With r²SCAN, we obtain for ScRuPb<sub>2</sub>O<sub>6</sub> in P2<sub>1</sub>/c, no. 14 (remark: not the ground state) an electronic DOS in a window of about ±0.4 eV centered on the Fermi energy of 0.107 states/eV per atom, a spin polarization near the Fermi level of 51.78 % and a largest local magnetic moment (spin contribution) of 1.953 Bohr magnetons.